DFT results

Ca2AuAs (space group Immm), neutral As vacancy, under -3% of biaxial strain in the (110) plane (on the ordered crystal's own axes), 32-atom cell / LDA (remark: doubtful: a missing or small moment may come from starting with too little spin, or none) / total spin moment m_s of the cell 0.000 μ_B / largest single-site spin moment (m_max) 0.000 μ_B
rock-salt PbTe (space group Fm-3m), (001) surface, 19.3 Å film / r2SCAN (remark: doubtful: it includes the strain energy of another functional's geometry) / γ_surf 0.20 J m-2
InBi, (100) film, about 10 Å thick, with P for the outermost Bi / LDA (remark: doubtful) / density of states within about 0.2 eV of the Fermi energy 0.298 states/eV per atom
TiMo(010) (space group No. 65), film thickness 11.7 Å / PBE / density of states within about 0.2 eV of the Fermi energy 1.230 states/eV per atom
C54 TiGe2 (space group No. 70), neutral germanium vacancy (V(Ge)), 36-atom cell, Ti-rich growth conditions / r2SCAN (remark: doubtful: it includes the strain energy of another functional's geometry) / defect formation energy 0.73 eV
ordered Zr0.5Ti0.5S2(010) (space group No. 11), film thickness 5.5 Å / PET-OMat-S (machine-learned potential) / γ_surf 0.64 J m-2
Sc2AlN3 (space group Immm), (001) surface, 18.3 Å film / PBE / electron affinity χ 2.68 eV
InSbSe2Te, Sn substituting for Sb in a sheet, 25% Sn / PBE+D3 (remark: doubtful: the moment doesn't fit the electron count, so bands are partly filled on this k-mesh) / total spin moment m_s of the cell 0.541 μ_B / largest single-site spin moment (m_max) 0.043 μ_B
BaCuCoAs2 (space group I-4m2), (100) surface, 4.1 Å film / PBE / vacuum work function 4.27 eV
ordered Mg0.25Zn0.75O (space group No. 215), neutral magnesium vacancy (V(Mg)), 32-atom supercell, referenced to the pure elements / PBE (remark: doubtful) / defect formation energy 7.87 eV
fluorite-type CoSi2(110), film thickness 3.8 Å / PW91 / vacuum work function 4.86 eV [measured: CoSi2 (Fm-3m): work function 4.4 eV (approximate mid-value of reported values)]
Cu3Sn (space group No. 194) / WC (remark: doubtful: it includes the strain energy of another functional's geometry) / E_f 0.02 eV/atom [measured: Cu3Sn (ε): formation enthalpy -31 kJ/mol (298 K)]